{"formula": "baddeleyite-type HfO2", "case": "Ta dopant on a Hf site paired with a Mg dopant on a Hf site (TaHf–MgHf)", "xc": "hybrid DFT (HSE06)", "remark": "the host may rearrange around Mg_Hf–Ta_Hf(+1); the host may rearrange around Mg_Hf(+2)", "binding energy of the complex for Fermi level at the host's own trapped hole's level (isolated defects minus complex) [eV]": -0.36}